DFT results

crystal; space group; case; functional; result
AlC2N; #25; -; SCAN; density of states within about 0.2 eV of the Fermi level 0.053 states/eV per atom
CuPt-ordered In2PAs; -; +1% uniaxial strain along [0001], other dimensions held; DFT (LDA); lowest optical phonon at the zone centre (negative if imaginary) 48.06 cm⁻¹
NiRh2; I4/mmm; on the lattice of NiCu2; DFT-PBEsol; "mean distance to the nearest neighbour 2.455 Å; mean distance from the Rh site to its 12 nearest neighbours 2.506 Å"
HfTi3O8; #115; on the lattice of HfZr3O8; DFT-PBEsol; calculated band gap 1.80 eV